According to SevenNet-0 (machine-learned potential), Zr2PdSi2 in Immm has a shear modulus (Hill average) of 57.02 GPa, a Young's modulus (Hill average) of 152.5 GPa, a Poisson's ratio (Hill average) of 0.338, a longitudinal speed of sound in a polycrystal of 5.903 km/s, a transverse speed of sound in a polycrystal of 2.923 km/s and an elastic Debye temperature of 378.6 K.

At the PET-OMat-S (machine-learned potential) level, GaRu₃Ti₂ in No. 123 shows a shear modulus (Hill average) of 97.44 GPa, a Young's modulus (Hill average) of 251.7 GPa, an elastic constant C11 of 357.9 GPa, an elastic constant C12 of 126.3 GPa, an elastic constant C13 of 122.3 GPa and an elastic constant C33 of 352.2 GPa.